Crystal, Case, Method, Remark, Electronic contribution to the reaction energy [eV], Reaction free energy at 200 °C with each gas at 1 bar [eV], Reaction free energy at 300 °C with each gas at 1 bar [eV], Reaction free energy at 400 °C with each gas at 1 bar [eV]
the reaction Co(acac)2(g) + 2 SiHCl3(g) + 3 H2(g) → CoSi2(s) + 2 CH3CCC(CH3)O(g) + 6 HCl(g) + 2 H2O(g), acac: acetylacetonate, rev-vdW-DF2, "this method missed its lab check, putting depositions too far uphill", 6.59, 3.10, 2.39, 1.68
reaction 3 HfBr4(g) + 9/2 (CH3)2NNH2(g) → Hf3N4(s) + 9/2 CH3NCH2(g) + 12 HBr(g) + 1/2 NH3(g), -, r2SCAN+rVV10//rev-vdW-DF2, "this method missed its lab check, putting depositions too far uphill", 7.23, -0.60, -1.86, -3.13
reaction NiCp2(g) + 3 Al(N(CH3)2)3(g) → NiAl3(s) + 9 CH3NCH2(g) + 5 C2H2(g) + 9/2 H2(g), -, r2SCAN+rVV10//rev-vdW-DF2, "this method missed its lab check, putting depositions too far uphill", 23.11, 10.38, 8.14, 5.89
W(CH3)6(g) + 3 CH3CH(CH3)OH(g) → W(s) + 3 CH3C(CH3)O(g) + 6 CH4(g), -, rev-vdW-DF2, "this method missed its lab check, putting depositions too far uphill", -5.04, -8.70, -9.40, -10.08
reaction Co(Me-amd)2(g) → Co(s) + C2H4(g) + C2H2(g) + 4 HCN(g) + 4 H2(g), "Me-amd: N,N'-dimethylacetamidinate", r2SCAN+rVV10//rev-vdW-DF2, "this method missed its lab check, putting depositions too far uphill", 10.03, 2.73, 1.48, 0.22
the reaction 5 MoO2Br2(g) + 18 SiH3N(CH3)2(g) → Mo5Si3(s) + 18 CH3NCH2(g) + 5 SiBr2(g) + 10 SiO(g) + 36 H2(g), -, RPBE//rev-vdW-DF2, "this method missed its lab check, putting depositions too far uphill", 35.59, 2.43, -3.48, -9.44
reaction 1/14 Mo5Si3(s) + Si2Cl6(g) → 5/14 MoSi2(s) + 3/2 SiCl4(g), -, RPBE//rev-vdW-DF2, not checked against measurements, -0.39, -0.64, -0.69, -0.73
reaction Ni(iPr-dad)2(g) + SiH3Cl(g) → NiSi(s) + 2 iPr-dad(g) + H2(g) + HCl(g), "iPr-dad: 1,4-diisopropyl-1,4-diazabutadiene", optB88-vdW//rev-vdW-DF2, "this method missed its lab check, putting depositions too far uphill", 0.71, -0.96, -1.29, -1.61